| compound | symmetry | system | method | remark | result |
|---|---|---|---|---|---|
| CdCoO2 | P4/mmm | - | rSCAN | - | density of states N(E) averaged over approximately E_F ± 0.2 eV 0.249 states/eV per atom; mean Fermi speed 1.900 10⁵ m/s; electron spin polarization in an energy window around E_F -92.12 %; largest atomic spin magnetic moment 2.680 Bohr magnetons |
| orthorhombic Ta5Nb4 | Fmmm | -1.5% [010] uniaxial strain | r2SCAN | - | density of states N(E) averaged over approximately E_F ± 0.2 eV 1.289 states/eV per atom |
| tetragonal TaAu5 | P4/mmm | +0.75% [100] uniaxial strain | OFR2 | - | density of states N(E) averaged over approximately E_F ± 0.2 eV 0.440 states/eV per atom; strain energy per atom 0.287 meV per atom; σ (uniaxial, tension positive) 0.802 GPa |
| tetragonal MnPdN2 | I-42d | - | AM05 | - | density of states N(E) averaged over approximately E_F ± 0.2 eV 0.790 states/eV per atom |
| rhombohedral Zr5Sn2C3 | R-3m | - | HSE06 | - | density of states N(E) averaged over approximately E_F ± 0.2 eV 0.235 states/eV per atom |
| tetragonal Ca2Au4GaGe3 | P-4m2 | -0.5% [001] uniaxial strain | TPSS | - | density of states N(E) averaged over approximately E_F ± 0.2 eV 0.415 states/eV per atom |
| cubic Ta3Os | Pm-3n | +1.5% [110] uniaxial strain | MS2 | - | density of states N(E) averaged over approximately E_F ± 0.2 eV 0.586 states/eV per atom |
| cubic Co3GaC | Pm-3m | - | r²SCAN+rVV10 | doubtful: the average over energy may be far from the value at the Fermi level itself, and can even change the other way | density of states N(E) averaged over approximately E_F ± 0.2 eV 0.539 states/eV per atom |
| tetragonal TiPt4Al3 | P4/mmm | - | HSE06 | - | density of states N(E) averaged over approximately E_F ± 0.2 eV 0.320 states/eV per atom |
| monoclinic SnTiSSe3 | Pm | - | rVV10 | - | density of states N(E) averaged over approximately E_F ± 0.2 eV 0.285 states/eV per atom; Voigt–Reuss–Hill shear modulus 14.36 GPa; VRH Young's modulus 37.04 GPa; VRH Poisson's ratio 0.290 |
| trigonal VTi2Si2C5 | P3m1 | ε_biax = +1.5% in the (11-20) plane | PBEsol | - | density of states N(E) averaged over approximately E_F ± 0.2 eV 0.516 states/eV per atom; electron spin polarization in an energy window around E_F 17.48 %; largest atomic spin magnetic moment 0.220 Bohr magnetons; strain energy per atom 5.347 meV per atom; average in-plane normal stress (+ tensile, − compressive) 5.053 GPa |
| tetragonal TiAu4 | I4/m | - | r2SCAN | - | density of states N(E) averaged over approximately E_F ± 0.2 eV 0.649 states/eV per atom |
| tetragonal Y2Pt4ZnGa3 | P-4m2 | -1.2% [110] uniaxial strain | PBEsol | - | density of states N(E) averaged over approximately E_F ± 0.2 eV 0.429 states/eV per atom; strain energy per atom 1.166 meV per atom; σ (uniaxial, tension positive) -1.635 GPa |
| NbCr2Se5S | Cm | +0.5% uniaxial strain along [010] | rev-vdW-DF2 | - | density of states N(E) averaged over approximately E_F ± 0.2 eV 0.457 states/eV per atom; electron spin polarization in an energy window around E_F 28.91 %; largest atomic spin magnetic moment 2.497 Bohr magnetons; strain energy per atom 0.082 meV per atom; σ (uniaxial, tension positive) 0.504 GPa |
| tetragonal La2Ni3MnPb4 | P-4m2 | - | r2SCAN | not the ground state | density of states N(E) averaged over approximately E_F ± 0.2 eV 0.597 states/eV per atom; largest atomic spin magnetic moment 4.180 Bohr magnetons |
| Pd3Mn7 | C2/m | - | HSE06 | - | density of states N(E) averaged over approximately E_F ± 0.2 eV 0.371 states/eV per atom; electron spin polarization in an energy window around E_F -41.30 %; largest atomic spin magnetic moment 4.090 Bohr magnetons |
| rhombohedral SrCu | R-3m | ε_biax = -0.75% in the (0001) plane | r2SCAN | - | density of states N(E) averaged over approximately E_F ± 0.2 eV 0.532 states/eV per atom; mean Fermi speed 5.180 10⁵ m/s; strain energy per atom 0.919 meV per atom; average in-plane normal stress (+ tensile, − compressive) -0.564 GPa |
| TlPdF3 | Pm-3m | - | BLYP | - | density of states N(E) averaged over approximately E_F ± 0.2 eV 0.325 states/eV per atom; Voigt–Reuss–Hill shear modulus 18.36 GPa; VRH Young's modulus 50.27 GPa; elastic tensor component C11 98.48 GPa; elastic tensor component C12 46.72 GPa; elastic tensor component C44 14.55 GPa |
| orthorhombic MnFe3Co3 | Fmm2 | under uniaxial strain of +2.4% in the [010] direction, other dimensions fixed | PBEsol | - | density of states N(E) averaged over approximately E_F ± 0.2 eV 1.136 states/eV per atom; electron spin polarization in an energy window around E_F -19.07 %; largest atomic spin magnetic moment 2.618 Bohr magnetons; strain energy per atom 6.893 meV per atom; σ (uniaxial, tension positive) 8.658 GPa |
| hexagonal close-packed Al | - | under an applied pressure of 5 GPa | HSE06 | - | density of states N(E) averaged over approximately E_F ± 0.2 eV 0.343 states/eV per atom; mean Fermi speed 16.90 10⁵ m/s |
| tetragonal PtNiGeSi | P4mm | - | r2SCAN | - | density of states N(E) averaged over approximately E_F ± 0.2 eV 0.224 states/eV per atom; mean Fermi speed 6.453 10⁵ m/s |
| CuAlTe2 | R3m | - | PBEsol | - | density of states N(E) averaged over approximately E_F ± 0.2 eV 0.100 states/eV per atom |
| trigonal HfNbCSn | P-3m1 | - | SOGGA | - | density of states N(E) averaged over approximately E_F ± 0.2 eV 0.353 states/eV per atom |
| tetragonal CrIr2Rh | P4/mmm | - | TM | - | density of states N(E) averaged over approximately E_F ± 0.2 eV 0.768 states/eV per atom; mean Fermi speed 5.267 10⁵ m/s; electron spin polarization in an energy window around E_F 41.42 %; largest atomic spin magnetic moment 1.969 Bohr magnetons |